Simulation summary

r²SCAN-D4//PBE0-D3(BJ) run on gaseous Fe(iPr-fmd)2, iPr-fmd: N,N'-diisopropylformamidinato finished: relative energy of the triplet spin state with respect to the quintet = 21.3 kJ mol⁻¹
ωB97M-V//PBE0-D3(BJ) run on gaseous Fe(OAc)2 finished: relative energy of the triplet spin state with respect to the quintet = 42.6 kJ mol⁻¹
ωB97M-V//PBE0-D3(BJ) run on gaseous Co(mmp)3, mmp: 1-methoxy-2-methyl-2-propoxo (remark: a ground state's spin is unsure) finished: relative energy of the triplet spin state with respect to the quintet = 8.3 kJ mol⁻¹, energy of the broken-symmetry singlet relative to the quintet = 22.6 kJ/mol